Calculated properties

4H-SiC:N (P63mc, [N] = 1.3×10²¹ cm⁻³, 2.78% of C sites) (periodic array of neutral dopants, site beside 4 Si (hexagonal), at the undoped r2SCAN lattice, site symmetry 3m) was studied in DFT (r2SCAN) (remark: not checked against measurements; another form is close in energy, and other methods may prefer it), where its lattice strain along c if the cell were freed equals -0.117 %, its lattice strain perpendicular to c if the cell were freed equals -0.082 %, its linear lattice strain per dopant density equals -0.70 Å³ and its theoretical change in the band gap from the dopants' lattice strain alone equals 0.002 eV. 4H-SiC:As (P63mc, [As] = 3.0×10²¹ cm⁻³, 6.25% of C sites) (periodic array of neutral dopants, site beside 4 Si (hexagonal), at the undoped r2SCAN lattice, site symmetry 3m) was studied in DFT (r2SCAN) (remark: not checked against measurements; another form is close in energy, and other methods may prefer it), where its lattice strain along c if the cell were freed equals 1.738 %, its lattice strain perpendicular to c if the cell were freed equals 1.512 %, its linear lattice strain per dopant density equals 5.25 Å³ and its theoretical change in the band gap from the dopants' lattice strain alone equals -0.008 eV.